Task: estimate the PBE0-D3(BJ)/SMD//B3LYP-D4 result for OH⁻-mediated Si–O bond scission in the SiO2 model cluster Si(OSiH3)F2-OSiH3 in water (6 further explicit waters, etchant at 1 mol/L, a second alternative to the lowest path found, associative path) (remark: this method missed its lab check).
Answer: Δ‡G at 25 °C (greatest increase from the reactants or any preceding local minimum) 63.1 kJ/mol

Q: What does r2SCAN give for C on S's site next to C on S's site in 2H-MoS2 in P63/mmc (2H polytype, at the measured lattice, charge -1, D3h symmetry, local vibrational mode: the 2nd highest of 5, shared by the defect's C and C, 2-fold degenerate)?
A: The mode kinetic energy fraction on the second of the defect's two C atoms is 0.45, the KE(C)/KE(mode) for one of the defect's two C atoms is 0.45, the largest single-atom fractional contribution to the mode kinetic energy among the 3 Mo neighbors 2.03 Å away from the C of the defect is 0.03, the 2nd largest fractional contribution to the mode kinetic energy among the 3 Mo neighbours 2.03 Å away from the C of the defect is 0.03 and the 3rd highest kinetic energy distribution (KED) fraction among the 3 molybdenum atoms 2.03 Å from the defect's carbon is 0.03.

Q: What does r²SCAN ΔSCF on r²SCAN+rVV10 geometries give for a surface F atom (bonded to Mo of the adsorbate; 2.6 Å above the adsorbate-free surface's top heavy atom) beside reacted MoO2Cl2 (turned into Cl2FMoO2 (with F from the slab, on F and Ga)) on GaN(10-10), with one F on each top Ga and one H on each top N (coverage 1.01 per nm²) (remark: its lab check passed, but had no case like this; other products may be lower)?
A: The F 1s core ionization energy (relative to the vacuum level of the surface with no adsorbate, calibrated using one experimental peak) is 690.36 eV.

Task: estimate the LDA result for Al- and P-codoped o-Hf0.5Zr0.5O2 (Pca2₁), Al at 6.25% and P at 6.25% of the cation sublattice (stress-free, one quasi-random Hf14Zr14Al2P2O64 cell, single domain, axis 1 the long one and 3 along the polarization as counted from fluorite) (remark: not checked against measurements; functionals disagree widely).
Answer: effective piezoelectric coefficient d33,f of a clamped film along c -2.34 pm/V

Task: estimate the rev-vdW-DF2 result for the band of the antisymmetric Si-C stretch of CH3 bonded to Si (mixed with the rock of CH3 bonded to Si; 2 modes per cell) at the reacting site after the step SiMe3(NMe2) → SiMe3* + NMe2* on bare Cu(111) (0.9 nm² cell) (remark: such values missed their lab check in r2SCAN+rVV10; the product may have lower forms).
Answer: harmonic vibrational frequency (intensity-weighted average) 653 cm^-1

Task: estimate the r2SCAN result for V_{O}-N_{O} in rutile tin dioxide (charge +1, Cs but nearly C2v symmetry).
Answer: mean separation of the defect's nitrogen atom from 2 neighbouring tin atoms 1.979 Å and total spin magnetic moment 0 μB

Task: estimate the HSE06 ΔSCF on r²SCAN+rVV10 geometries result for an O atom (bonded to C, and to Zr of the surface) of intact adsorbed acetone on clean monoclinic ZrO2(-111) surface (coverage 0.75 per nm²) (remark: not checked against measurements; a bond of the surface opens).
Answer: core-level O 1s binding-energy shift (relative to O bonded to C in gaseous acetone) -2.17 eV

Task: estimate the RPBE on rescaled r²SCAN geometries result for Al on one Ru site paired with F displaced from the center of a second, vacant Ru site in hexagonal ruthenium (Ru) in P6_3/mmc, hexagonal (96-site supercell) (remark: the same calculation in r2SCAN missed its lab check on indium's pairs in Cu and Ag; may include binding to the vacancy beside F; the interaction reaches far, so further shells and periodic images may matter).
Answer: binding energy Eb in the most energetically favorable arrangement identified (positive values indicate attraction) 0.730 eV

Task: estimate the HSE06 result for Si on C's site near the interface of SiO2 on the polar faces of 4H-SiC (model 3) (6.4 Å into the 4H-SiC from interface 1, the Si face, (0001), of 4H-SiC against SiO2, at a site bonded to 4 Si) (remark: one site in one model; one charge is only metastable; this method missed its lab check).
Answer: vertical charge transition level (charge +2 to +1) above the valence-band maximum of 4H-SiC 0.13 eV, relaxation energy after the vertical transition from charge +2 to +1 0.34 eV and configuration coordinate displacement ΔQ for the +2/+1 transition 1.3 amu^½ Å

Task: estimate the HSE06 on r²SCAN+rVV10 geometries result for polar orthorhombic (Pca21) Hf0.25Zr0.75O2 with La on 6.25% of the cation sites and compensating vacancies on 1.56% of the O sites (stress-free, one quasi-random Zr23Hf7La2O63 cell, uniform polarization reversal with the polar and spacer layers swapping roles) (remark: not checked against measurements).
Answer: energy barrier to polarisation reversal, ΔEb 38.6 meV per formula unit

Task: estimate the HSE06 result for B on C's site next to Cl on C's site in 4H-SiC in P63mc (4H polytype, charge -1, spin 1/2, on the hexagonal site of C and the quasi-cubic site of C, about C1 symmetry, nucleus: Si with 4 C at 1.89 to 1.90 Å and 1 Si at 2.64 Å, 2.64 Å from the atom with the most spin).
Answer: spin density integrated over the atom's Voronoi cell 0.059 electrons, Ns↑ − Ns↓ in the atom's PAW sphere 0.001 electrons, l = 1 component of the spin population in the atom's PAW sphere 0.002 electrons and d-projected spin magnetization within the atom's PAW sphere 0.015 electrons

Q: What does rev-vdW-DF2 give for an ordered monolayer of the phosphonic acid C18H39O3P (R-PO(OH)2 → RPO3H* + ½ H2, R = octadecyl) on clean palladium (111) surface (remark: not checked against measurements; r2SCAN+rVV10's magnetism here may be an artefact; a small difference, which magnifies errors; at one density or more, without spin, though the layer may be magnetic)?
A: The ΔE per added molecule (3.81 → 4.36 molecules/nm², ΔE < 0 favorable) is -1.8 eV and the ΔE per added molecule (4.36 → 5.09 molecules/nm², ΔE < 0 favorable) is -1.0 eV.